PBEsol run on NiSi2 (Fm-3m), randomly placed Cl atoms on Si sites, 2.9 per 100 lattice sites, or 4% of the Si sites (remark: many defects may have changed form on relaxing) finished: density ρ = 4.81 g/cm³, volume dilatation referred to a perfect lattice of as many sites (uncertain by no less than 0.5 percentage points) = 1.8 %
r2SCAN run on HfO2 (Pca21), interstitial H next to interstitial O, charge -3, C1 symmetry, local vibrational mode: the 3rd highest of 4 finished: harmonic ¹⁶O → ¹⁸O isotope shift for the defect O atom = -1.9 cm^-1
PBEsol on HSE06 geometries run on wurtzite ZnO (P63mc), Tc on Zn's site, charge +2, spin 1/2, about Cs symmetry, nucleus: O with 3 Zn at 2.02 Å and 1 Tc at 2.09 Å, 2.09 Å from the atom with the most spin (remark: the ground state is unsure) finished: ¹⁷O quadrupole coupling constant = -1.75 MHz, net unpaired spin inside the atomic Voronoi polyhedron = 0.043 electrons
optB88-vdW//rev-vdW-DF2 run on SiH2I2(ads) → SiHI2(ads) + H(ads) on WSi2(112) (tetragonal, Si termination, F precoverage 14.5 nm⁻²), A = 1.24 nm² (remark: the same calculation in rev-vdW-DF2 missed its lab check on clean surfaces' barriers; the surface itself rearranges; the layer rearranges into a lower form than its reference; the layer has a lower arrangement that the search missed; counts from the reactant's rearranged layer; may include a further rebuilding of the surface; only an estimate, as no saddle converged) finished: forward barrier E_a,fwd, referenced to the adsorbed reactant = 1.65 eV
r²SCAN+rVV10 run on a free-standing (011) film of 8 cation layers cut from monoclinic (P21/c) Hf0.5Zr0.5O2, Hf and Zr in alternate planes, with 3 NH3 taken up on each face per 38 Å² cell (remark: not checked against measurements; sensitive to the arrangement of H) finished: abs. face-to-face vacuum-level offset = 0.07 eV, ionization energy shift with respect to the bare film (referenced to the bulk band edge, average of both faces) = -1.89 eV
r²SCAN+rVV10 run on clean hexagonal La2O3(0001) surface after substitution of 3.3 O nm⁻² by 2 F each, cell area 1.20 nm² (remark: a rebuilt layer, which a real surface needn't reach) finished: number of broken back bonds per cell = 26
r²SCAN on HSE06 geometries run on antiferrodistortive SrTiO3, substitutional silver impurity at the titanium site, charge 0, spin 1/2, about C1 symmetry, nucleus: O with 1 Ti at 1.85 Å, 1 Ag at 2.11 Å and 2 Sr at 2.58 to 2.64 Å, 2.11 Å from the atom with the most spin (remark: this charge is never the stable one; some of the distortion may be the host's own) finished: ¹⁷O quadrupole coupling constant = -4.22 MHz, net unpaired spin inside the atomic Voronoi polyhedron = 0.182 electrons
LAK run on Ca1 Cd2 Cu9 (P4/mbm, tetragonal), geometry optimized at the r²SCAN level finished: ⟨v_F⟩ = 7.28 ×10⁵ m/s
r²SCAN+rVV10 on rev-vdW-DF2 geometries run on clean RuO2(110) surface, ordered monolayer of the phosphonic acid C12H27O3P (R-PO(OH)2 → RPO3H* + H*, R = dodecyl, H* on a surface anion), packing density 3.4 molecules/nm², 2 per supercell (remark: this kind of calculation missed its lab check; r2SCAN+rVV10's magnetism here may be an artefact; such changes were mostly too negative; a proton has passed between the heads, so the equation gives their average form; without spin, though the layer may be magnetic) finished: ΔΦ = -0.29 eV
DD-PBE0 run on O-site F in amorphous Ga-Zn mixed oxide ([Ga]:[Zn] = 1:2), averaged over sites, E_F = CBM, ½F2 and ½O2 references (remark: a learned potential made the glass; not checked against measurements) finished: ΔE_f (charge +1) = 0.01 eV
HSE06 run on O vacancy with added 2 H near the interface of amorphous Al2O3 on ZnO(11-20), 0.5 angstroms inside the Al2O3 (amorphous) from interface 1 (remark: one site in one model; shallow levels aren't counted; the passivant doesn't stay bonded at the defect) finished: thermodynamically stable charge state for E_F at the ZnO valence band maximum = 4 e, equilibrium charge state with E_F at the conduction band edge of ZnO = 2 e
TASK on r²SCAN geometries run on P-4m2 phase of InAlP2 in which carbon substitutes for 12.5% of the indium atoms (1.4×10²¹ dopants per cm³), ordered alloy host, neutral periodic dopants, undoped r2SCAN lattice kept, Wyckoff site symmetry m, no SOC (remark: not checked against measurements; another form is close in energy, and other methods may prefer it) finished: host-core-aligned shift of the conduction band minimum (CBM) with doping = 0.065 eV, Bloch character retained by the conduction band edge = 59 %, C contribution to the conduction band minimum = 2.7 %, CBM exchange splitting ΔE_ex (minority − majority) = -0.007 eV
RPBE//r²SCAN+rVV10 run on (111) CdF2 surface, reaction Cd* + 2 F* + 2 Sn(acac)2(g) → Cd vacancy + Cd(acac)2(g) + 2 SnF(acac)(g) at a top Cd atom (originally bonded to 7 F), cell area 1.50 nm² (remark: r2SCAN+rVV10 missed its lab check on which materials etch) finished: ΔE_overall per atom removed = 0.96 eV
optB88-vdW//rev-vdW-DF2 run on the reaction Hf(CH3)2Cp2* → Hf(CH2)(CH3)Cp2* + H* on Hf/N-terminated HfN(100) (remark: the same calculation in rev-vdW-DF2 missed its lab check; an adsorbed state has a lower form, perhaps behind a barrier; the barrier may be too low, as DFT didn't follow the whole path) finished: forward barrier E_a,fwd, referenced to the adsorbed reactant = 1.14 eV
r²SCAN-D4//ωB97X-D3(BJ) run on the gas-phase dissociation V(OH)(OEt)3 → V(OEt)3 + OH (remark: not checked against measurements) finished: BDE at 0 K = 4.25 eV
DD-r²SCAN run on alpha-Al2O3 (R-3c, rhombohedral), substitutional arsenic impurity at the aluminum site, net magnetization 0 μB (q = -2), 1 μB (q = -3) (remark: one charge is never the lowest (negative U); such values missed their lab check) finished: FWHM at 0 K of the luminescence from hole capture by a centre of charge -3 = 0.74 eV
DD-RSH-CAM run on zinc-blende GaSb (F-43m, cubic), substitutional lead impurity at the gallium site (remark: an unsure finite-size correction; a charge may not be stable; unreliable, as a larger cell changes the relaxation energy greatly; this method missed its lab check on levels) finished: Franck–Condon shift for hole capture at charge 0 = 0.34 eV, ⟨ħω⟩ (h⁺ capture, initial q = 0) = 12 meV
DD-PBE0 + transition-state theory with r²SCAN prefactors run on interstitial H in amorphous SnO2, mean over samples (remark: a learned potential made the glass; the activation energy is too high, to judge by measurements on In-Ga-Zn oxides) finished: E_a from an Arrhenius fit of the defect diffusivity over 100–400 °C, charge state +1 = 1.26 eV
PW6B95-D3(BJ)//ωB97X-D3(BJ) run on the reactant complex of the gas-phase protolysis RuO(OH)2F2 + H2O → RuO(OH)3F + HF, singlet (remark: not checked against measurements) finished: H_rel (298 K, separated reactants as zero) = -28.6 kJ mol⁻¹
BEEF-vdW on rev-vdW-DF2 geometries run on pristine (110) surface of rutile TiO2, ordered monolayer of the phosphonic acid C4H11O3P (R-PO(OH)2 → RPO3H* + H*, R = butyl, H* on a surface anion), packing density 3.49 molecules/nm², 2 per supercell (remark: this kind of calculation missed its lab check; sensitive to the slab's thickness; such changes were mostly too negative; protons moved, so the layer isn't quite the equation's product) finished: WF shift vs. uncoated substrate (flat-band vacuum-level step) = -1.38 eV
HSE06 on r²SCAN+rVV10 geometries run on Zn and Sn co-doped wurtzite AlN (4.17% and 4.17% of cation sites, respectively), zero external stress, single Al44Zn2Sn2N48 SQS cell, concerted ferroelectric switching via layered hexagonal geometry finished: calculated energy band gap (at the transition state) = 3.99 eV
r²SCAN ΔSCF on HSE06 geometries run on amorphous HfO2/amorphous In2O3 heterostructure, O atom (bonded to 1 H at 1.01 Å and 3 In at 2.18 to 2.28 Å; bonded to the added H; 3.8 Å into the amorphous In2O3 from the interface) at an In vacancy with added 3 H (charge 0; 3.4 Å into the amorphous In2O3 from the interface) in a stack (remark: atoms' shifts narrowly missed their lab check; one small model of the interface; includes a wider rearrangement of the stack) finished: O 1s core-level shift relative to the same atom in the defect-free structure = 1.76 eV
r²SCAN with HSE06 band edges run on rutile GeO2 (P42/mnm), Bi on Ge's site (remark: this method missed its lab check) finished: maximum stable charge state = 1 e, lowest charge state that is stable = -1 e
HSE06 run on N_O-H complex near the a-HfO2/a-In3GaZn2O8 interface, 0.5 angstroms inside the In3GaZn2O8 (amorphous) from interface 1 (remark: one site in one model; the passivant doesn't stay bonded at the defect) finished: spin-only total magnetic moment of the supercell, charge state +4 = 2 μ_B, largest Hirshfeld-projected spin on any one atom, an N atom, charge state +4 = 1.27 μ_B
transition-state theory on RPBE with r²SCAN+rVV10's prefactor run on Zn adatom on bare ZrN(100) (remark: the same calculation in r2SCAN+rVV10 missed its lab check on barriers; the program warned about an electronic state; only a scale, as the barrier is under 3 kT) finished: hopping rate per path in the easiest direction at 25 °C = 6.7e+11 s⁻¹, hopping rate per path in the easiest direction at 100 °C = 8.4e+11 s⁻¹, hopping rate per path in the easiest direction at 250 °C = 1.1e+12 s⁻¹, hopping rate per path in the easiest direction at 400 °C = 1.3e+12 s⁻¹
HSE06 ΔSCF on r²SCAN+rVV10 geometries run on SiO2(101) (α-cristobalite, OSiMe3: 2.4 nm⁻², OH: 2.4 nm⁻²), C atom (in C7H6O; bonded to H and 2 C; one of 5 alike) of reacted benzaldehyde (turned into C8H9O (with CH3 from the slab, on Si)), coverage 0.61 × 10¹⁴ cm⁻² (remark: not checked against measurements; one of several forms of this termination; other products may be lower) finished: core-level C 1s binding-energy shift (relative to C bonded to H and 2 C in gaseous benzaldehyde, a mean over 5 such atoms) = -1.64 eV
PBEsol run on rock-salt TaC (Fm-3m), Au on Ta's site next to a vacancy of Ta, in the lowest form on its migration path (remark: a rival form or path lies close; not checked against measurements) finished: minimum principal component of the elastic dipole tensor (positive = expansive) = 2.7 eV, intermediate eigenvalue of the elastic dipole tensor (positive for lattice expansion) = 7.7 eV, P_1 (elastic dipole principal values ordered P_1 ≥ P_2 ≥ P_3, positive for dilatation of the crystal) = 17.3 eV
HSE06 on r²SCAN geometries run on an extra Rh atom in densified amorphous SiO2, charge 0, mean over cells' lowest sites (remark: not checked against measurements; the glass is a bond-switching model) finished: formation energy with μ_Rh set to the energy of an isolated Rh atom = -0.99 eV
rev-vdW-DF2//r²SCAN+rVV10 run on initially clean Ta(110) after adsorption of 3.3 O atoms per nm², removal of one surface atom as TaO2(g), cell area 0.92 nm² (remark: not checked against measurements; an upper bound) finished: removal energy at the easiest site found, with any ligands taken from the surface = 9.58 eV
LAK on r²SCAN geometries run on non-crystalline In-Zn oxide of metal composition In:Zn = 1:1, In atom (bonded to 5 O; 3.54 Å from the defect) at interstitial H (charge -1; as H on metal; nearest metals In at 1.9 Å, Zn at 2.0 Å, In at 2.2 Å, In at 3.0 Å and In at 3.4 Å) (remark: such values missed their lab check, which had only other elements; a learned potential made the glass; usually not the lowest form at this charge; includes a lasting rearrangement of the glass) finished: ¹¹⁵In quadrupolar coupling constant C_Q = -298 MHz
PBEsol on HSE06 geometries run on HfSiO4 (I41/amd), N on O's site next to Si on Hf's site, charge -2, spin 1/2, about C1 symmetry, nucleus: Si with 1 N at 1.68 Å and 2 O at 1.77 to 1.79 Å, part of the defect and with the most spin (remark: the isotropic part lacks core polarization) finished: isotropic hyperfine interaction with the ²⁹Si nucleus = -1978 MHz, anisotropic HF interaction constant b for ²⁹Si (defined by A∥ = a + 2b) = -53.5 MHz
RPBE//rev-vdW-DF2 run on reaction Hf(CH3O)(MeCp)(CH3)* → Hf(CH3O)(MeCp)* + CH3* on Si-terminated HfSi(210) (axes b < c < a) (remark: this method puts whole depositions too far uphill) finished: energy of reaction with all species adsorbed separately = 0.54 eV